## baddeleyite-type HfO₂, W_Hf–Sc_Hf complex, charge 0, spin 1/2, about C1 symmetry, nucleus: O with 1 W at 2.13 Å and 3 Hf at 2.17 to 2.28 Å, 2.13 Å from the atom with the most spin
r2SCAN on HSE06 geometries results
remark: in a test radical the isotropic part was over 25% off the all-electron value
a_iso(¹⁷O): -5.18 MHz
anisotropic part b of the ¹⁷O hyperfine interaction (A∥ = a_iso + 2b): -5.17 MHz

## θ-Al₂O₃ (C2/m, #12), Si_Al–Mg_Al complex, charge -1, spin 1/2, on the Al site with 4 O at a mean 1.77 Å and the Al site with 6 O at a mean 1.93 Å, about C1 symmetry, nucleus: Al with 6 O at 1.82 to 2.05 Å, 3.31 Å from the atom with the most spin
hybrid DFT (HSE06) results
remark: this charge is never the stable one; the isotropic part lacks core polarization
smallest-magnitude principal value of the ²⁷Al hyperfine tensor: 70.4 MHz
intermediate-magnitude principal component of A(²⁷Al): 70.4 MHz
largest-magnitude principal value of the ²⁷Al hyperfine tensor: 81.3 MHz

## amorphous ternary oxide containing gallium and zinc in a mole ratio of 5 to 1, O atom (bonded to 2 Ga and 1 Zn; 2.58 Å from the defect) at an O vacancy holding two H (charge 0; as two H on metals; the missing O was bonded to 3 Ga; nearest metals Ga at 1.7 Å, Ga at 1.9 Å, Ga at 2.1 Å, Zn at 2.9 Å and Ga at 3.0 Å)
HSE06 on r2SCAN geometries results
remark: such values missed their lab check; a learned potential made the glass
¹⁷O QCC (C_Q): 4.88 MHz

## Nb self-diffusion along the Σ3 (112)[1-10] symmetric tilt grain boundary in bcc Nb
RPBE results
remark: the same calculation in r2SCAN missed its lab check; may depend on the cell's width
minimum activation energy over directions, referenced to bulk diffusion: -0.37 eV

## amorphous ternary oxide containing gallium and zinc in a mole ratio of 1 to 1, O atom (bonded to 2 Ga and 1 Zn; 2.78 Å from the defect) at an O vacancy holding one H (charge +1; as H on metal; the missing O was bonded to 2 Ga and 1 Zn; nearest metals Zn at 1.9 Å, Ga at 2.0 Å, Ga at 3.1 Å, Zn at 3.3 Å and Zn at 3.5 Å)
DFT (r2SCAN) results
remark: such values missed their lab check; a learned potential made the glass
¹⁷O QCC (C_Q): 5.73 MHz
quadrupolar asymmetry parameter ηQ: 0.49

## the reaction Co(tmeda)Cl2(g) + 5/3 Al(N(CH3)2)3(g) → CoAl(s) + 2/3 AlCl3(g) + 5 CH3NCH2(g) + 3/2 C2H4(g) + 2 HCN(g) + 9/2 H2(g) + CH4(g), tmeda: tetramethylethylenediamine
r2SCAN+rVV10//rev-vdW-DF2 results
remark: this method missed its lab check, putting depositions too far uphill
reaction energy from total electronic energies: 10.85 eV
Gibbs free energy of reaction at 200 °C and 1 bar partial pressure of each gas: 0.50 eV
Gibbs free energy of reaction at 300 °C and 1 bar partial pressure of each gas: -1.29 eV
Gibbs free energy of reaction at 400 °C and 1 bar partial pressure of each gas: -3.09 eV

## Ta₄N₅ (I4/m, #87), Ge_Ta center, Δμi ≤ 0 and vacancy E_f ≥ 0 as the only bounds on the rich limits, no limits from other compounds
optB86b-vdW on r2SCAN geometries results
remark: not checked against measurements
defect formation energy of dissolved Ge, Ta-rich chemical potentials, bulk Ge reference: 4.61 eV
defect formation energy of dissolved Ge, N-rich chemical potentials, bulk Ge reference: 2.06 eV

## Na-Al co-doped wurtzite ZnO with 8.33% Na and 8.33% Al on the cation sites, zero stress, one Zn₄₀Na₄Al₄O₄₈ SQS supercell, coherent switching path through the planar layered-hexagonal structure
r2SCAN+rVV10 results
remark: not checked against measurements
switching barrier Eb: 68.4 meV per formula unit
energy difference between the reversed and initial states at fixed dopant positions: 3.0 meV per formula unit
switched charge density along c divided by two (Ps): 84.2 μC/cm²

## amorphous 2:1:3 indium-gallium-zinc oxide, Zn atom (bonded to 4 O; to 5 O without the defect; 3.86 Å from the defect) at an O vacancy holding one H (charge -1; as H on metal; the missing O was bonded to 3 In and 1 Zn; nearest metals In at 2.0 Å, In at 2.1 Å, Zn at 2.4 Å, Zn at 3.2 Å and Zn at 3.2 Å)
LAK on r2SCAN geometries results
remark: such values missed their lab check; a learned potential made the glass; it may ionize in a larger cell; metals trap two of the electrons, and in HSE06 such forms are almost never as stable as charge +1; includes a lasting rearrangement of the glass
⁶⁷Zn quadrupole coupling C_Q (eQV_zz/h): 14.9 MHz

## amorphous 1:1:2 indium-gallium-zinc oxide, O atom (bonded to 2 In, 1 Ga and 1 Zn; 2.96 Å from the defect) at an O vacancy holding two H (charge 0; as two H on metals; the missing O was bonded to 1 In, 1 Ga and 2 Zn; nearest metals In at 2.1 Å, Zn at 2.1 Å, Zn at 2.1 Å, Ga at 2.5 Å and Zn at 3.4 Å)
LAK on r2SCAN geometries results
remark: such values missed their lab check; a learned potential made the glass; the sign means little, as η is near 1
¹⁷O QCC (C_Q): -2.33 MHz

## tetragonal (P42/nmc) ZrO2 with Mg on 6.25% of the cation sites and compensating vacancies on 3.12% of the O sites, clamped to the polar phase's (111) plane at -2% biaxial strain, in its own lowest orientation, one quasi-random Zr30Mg2O62 cell
DFT (r2SCAN) results
remark: the same calculation in r2SCAN+rVV10 missed its lab check
energy relative to the antipolar Pbca film: -1.9 meV per formula unit

## HfZrO₄ (Pc, #7), Al_Zr center, M_tot = 1 μ_B at q = 0, M_tot = 0 μ_B at q = -1
HISS results
remark: the same atoms are lower as another defect; the host also self-traps holes; such values missed their lab check
vertical photoionization energy for hole emission from charge state 0: 3.23 eV

## single Sb adatom on bare Ti-terminated TiN(111)
RPBE results
remark: not checked against measurements; the program warned about an electronic state; the slab's magnetism may be an artefact
atomic adsorption energy with respect to the isolated atom (negative means binding): -4.160 eV

## TiSi (Pnma, #62), one Ar atom captured by the Ti monovacancy, Ar with 7 Si and 4 Ti neighbors, including vacancy formation, chemical potentials from gaseous Ar and pure Ti
DFT (r2SCAN) results
remark: not checked against measurements
solution energy without ZPE correction: 9.27 eV
ZPE-corrected solution energy: 9.31 eV

## titanium in place of an zirconium atom in amorphous Cu₅₀Zr₅₀, mean value over the sites sampled
DFT (r2SCAN) results
remark: not checked against measurements; a learned potential made the glass; only 1 site gave a value; sites were chosen for an easy hop of the host's atom
Eb(solute–V_Zr), neighbouring pair, positive for attraction: -0.19 eV

## TaN (P6̄m2, #187), Ir impurity, Δμi ≤ 0 and vacancy E_f ≥ 0 as the only bounds on the rich limits, no limits from other compounds
PBEsol on r2SCAN geometries results
remark: the same calculation in r2SCAN missed its lab check; may not be converged with the cell's size; this route is in doubt
activation energy for Ta-vacancy-mediated diffusion at equilibrium under Ta-rich conditions, referenced to the most stable site: 6.11 eV
Q (V_Ta mechanism, equilibrium, N-rich, from the most stable site): 3.44 eV

## ZrO₂:Nd (Pca2₁, 6.25% cation-site substitution, 1.56% of O sites vacant for charge balance), epitaxially strained to the (001) plane of the polar phase at 0% biaxial strain, in its own lowest-energy orientation, single Zr₃₀Nd₂O₆₃ SQS
DFT (PBEsol) results
remark: not checked against measurements
minimum pseudocubic lattice parameter: 5.073 angstrom
intermediate-length cell edge in the pseudocubic setting: 5.110 angstrom
longest pseudocubic lattice parameter: 5.279 angstrom

## isolated Ga adatom on Cu(111)
RPBE results
remark: the same calculation in r2SCAN+rVV10 missed its lab check on metal adatoms
atomic adsorption energy with respect to the isolated atom (negative means binding): -2.291 eV

## La- and W-codoped o-ZrO₂ (Pca2₁), La at 6.25% and W at 3.12% of the cation sublattice, σ = 0, Zr₂₉La₂WO₆₄ SQS (one configuration), lowest path found for P reversal of 32 f.u., no constraint on the path
r2SCAN+rVV10 results
volume per cation at the transition state: 34.87 Å3
calculated bandgap (at the transition state): 3.42 eV

## cubic BN (F-43m) containing 1.3×10²¹ cm⁻³ substitutional Cd on B sites (1.56% site fraction), periodic neutral impurities, r2SCAN lattice of the undoped host, spin-orbit coupling neglected
DFT (r2SCAN) results
remark: not checked against measurements; one dopant per cell can't show mixed charge states
free carriers per dopant in the host bands: 0.00

## SnF₄(001) surface, reaction Sn* + 4 F* + 3 NH3(g) → Sn vacancy + SnF(NH2)3(g) + 3 HF(g) at a top Sn atom (originally bonded to 6 F), cell area 1.65 nm²
r2SCAN+rVV10 results
remark: this method missed its lab check on which materials etch
overall reaction energy per removed atom: 6.04 eV

## a-Y₂Si₂O₇, one He atom, energetically preferred site in one glass model, centered 2.51 Å from the nearest atom of the unperturbed network, closest approach He–O at 2.54 Å, guest at rest
r2SCAN+rVV10 results
remark: a learned potential made the glass
highest harmonic frequency of the guest (host atoms fixed): 280 1/cm
2nd highest harmonic frequency of the guest (host atoms fixed): 270 1/cm
3rd highest harmonic vibrational wavenumber of the guest in the rigid glass: 180 1/cm

## V_O defect in the interface region of Si₂N₂O on Si(001), at a depth of 4.0 Å in amorphous Si₂N₂O from interface 1, 2-fold coordinated by Si
TASK results
remark: one site in one model; shallow levels aren't counted
stable charge q for EV ≤ EF ≤ EC of Si: 0.00 e

## AlN (F4̄3m, #216), tensile axis ∥ [100], all other σij = 0
DFT (r2SCAN) results
remark: not checked against measurements; approximate; only a few wavevectors were tested
σ_true at first loss of stability (elastic instability): 59.6 GPa
nominal tensile strain at the onset of instability: 21.0 %